Simulation summary

[r2SCAN+rVV10] HfI4 on H-terminated diamond(100)-(2×1), one H per dimer atom, 0.99 intact molecules per nm²: shortest nonbonded distance from adsorbate I to surface H = 3.18 Å, largest change in Hf-I bond length on adsorption = 0.005 Å